{"compound": "Rb2PbP2O7", "space_group": "C2/c, No. 15", "method": "r2SCAN meta-GGA", "electron density of states mass [m_e]": 1.4, "effective density of conduction states at 300 K [per cm³]": 4.4e+19, "distance to the next conduction band [eV]": 0.03, "hole mass [m_e]": 2.9, "hole density of states mass [m_e]": 2.9, "effective density of valence states at 300 K [per cm³]": 1.2e+20}